Computed values

FeCo2Ni (100) surface (space group I-4m2, tetragonal), 7.0 Å film; PBEsol; surface energy 2.86 J/m²
In3PAsSb (010) surface (space group Cm, monoclinic), 8.7 Å film; LDA (remark: doubtful: it includes the strain energy of another functional's geometry); surface energy 0.59 J/m²